| crystal | case | functional | remark | nuclear quadrupole coupling constant C_Q of ⁷¹Ga [MHz] | EFG tensor asymmetry |
|---|---|---|---|---|---|
| amorphous InGaZnO4 (cooled at 270 K/ps) | Ga atom (bonded to 4 O; 3.66 Å from the defect) at an O vacancy holding one H (charge +1; as H on metal; the missing O was bonded to 2 In, 1 Ga and 1 Zn; nearest metals Ga at 1.8 Å, Zn at 2.2 Å, In at 2.6 Å, In at 2.8 Å and Ga at 3.3 Å) | r2SCAN | such values missed their lab check; a learned potential made the glass; the sign means little, as η is near 1 | -12.9 | 0.97 |